Computed values

We ran r2SCAN+D3(BJ) on an O dopant on a N site (site 2 of 3) in hexagonal VNb₄N₅ [P6̄m2] (site fraction 1/20) and found that its substitution energy is -1.25 eV.
When tetragonal Ga₆Ir₄Y [I4̄2m] is calculated with r2SCAN+SOC (remark: doubtful: it includes the strain energy of another functional's geometry), the formation energy is -0.56 eV/atom.
When the (101̄0) trigonal BiKS₂ surface [P3̄m1] (3.5 Å slab) is calculated with PBEsol (remark: doubtful), the work function is 4.98 eV.
We ran HSE06 on K3RbCl8F4 [I4/mmm] and found that its formation energy is -1.40 eV/atom.
We ran PBEsol0 on a neutral Li vacancy defect in rhombohedral LiF₂H [R3̄m] (32 atoms/cell) and found that its calculated gap between filled and empty levels is 0.000 eV, its net spin moment of the cell is 1 μB and its largest spin moment on one atom is 0.150 μB.
When a film with its surfaces parallel to the (010) planes of ZrAuInTe₃ (≈8-Å-thick layer with the outermost In substituted by Tl, indices in the ordered crystal's lattice basis) is calculated with HSE12s, the calculated band gap is 0.00 eV.
We ran BEEF-vdW on the (100) orthorhombic Ru₂ScKO₆ surface [Imm2] (8.4 Å slab) (remark: doubtful: the run may have ended in a false, metastable or unconverged electronic or spin state) and found that its magnetic moment is 0.29 μB/atom.
We ran HSE06 on a Mg dopant on a Bi site (site 1 of 2) in rhombohedral BiBaO₃ (with 12.5% magnesium) and found that its calculated widest gap near the Fermi level is 0.232 eV and its calculated gap between filled and empty levels is 0.000 eV.
We ran LDA (VWN) on BaSrSn3O8 [Cm] and found that its calculated band gap is 2.12 eV.
When the (101̄0) NiAs-type CoS surface (14.3 Å slab) is calculated with r²SCAN, the surface energy is 0.70 J/m2.
When Ba3RaF8 [Pm-3m] is calculated with PBEsol, the mean electronic relative permittivity is 2.426, the long-wavelength refractive index (mean over directions) is 1.558 and the birefringence (extraordinary less ordinary index) is 0.000.
When trigonal RhTeBr [P3m1] is calculated with MGGAC, the hole mass (harmonic mean over directions) is 1.748 m_e.
We ran r²SCAN on the (010) orthorhombic Zr₂HfN surface [Immm] (10.9 Å slab) and found that its surface energy is 1.81 J/m2.
We ran PBEsol on the (112̄0) hexagonal Co₂Ir surface [P6̄m2] (7.8 Å slab) (remark: not the ground state) and found that its surface energy is 2.98 J/m2.
We ran PET-OMat-S (machine-learned potential) on tetragonal Ga₃Co₄Ge [P4/mmm] (remark: without LO-TO splitting) and found that its highest zone-center phonon is 233 cm-1.
We ran PBEsol on a Ga dopant on a Si site (next to 3 Ge, 3 Mo, 2 Si and 1 Ta) in monoclinic Mo₃TaGe₄Si₄ [Pm] (with 6.25% gallium) and found that its density of states within about 0.4 eV of the Fermi level is 0.260 states/eV per atom.
When tetragonal Ga₂Pd₉Ta [I4/mmm] is calculated with BEEF-vdW (remark: doubtful: it includes the strain energy of another functional's geometry), the formation energy is -0.44 eV/atom.
We ran optB88-vdW on an Au dopant on an Ir site in hexagonal Ir₃Ru₃V₂ [P6̄m2] (site fraction 1/9) (remark: doubtful: it includes the strain energy of another functional's geometry) and found that its substitution energy is 1.13 eV.
We ran HSE06 on a neutral W vacancy defect (next to 10 Si) in orthorhombic Mo₂W₃GeSi₉ [Fmm2] (45-atom simulation cell, with respect to the elemental phases) (remark: doubtful: it includes the strain energy of another functional's geometry) and found that its formation energy is 3.73 eV.
When the (110) surface of NaBa2RuO6 [Fm-3m] (8.7 Å film) is calculated with r²SCAN, the magnetic moment is 0.10 μB/atom.
We ran optPBE-vdW on tetragonal Ni₂IrTiGe₂ [P4mm] and found that its volume is 14.0 Å³/atom.
When LaYNi2O5 [Pm] is calculated with r2SCAN+rVV10, the formation energy is -2.61 eV/atom.
We ran r2SCAN+rVV10 on a Sn dopant on an In site (site 1 of 2) in tetragonal BiIn₂Au₂Sb [P4̄m2] (with 12.5% tin) and found that its density of states within about 0.4 eV of the Fermi level is 0.389 states/eV per atom.
We ran SG4 on cubic HgMg₃Se₄ [P4̄3m] and found that its calculated widest gap near the Fermi level is 1.307 eV and its calculated gap between filled and empty levels is 1.307 eV.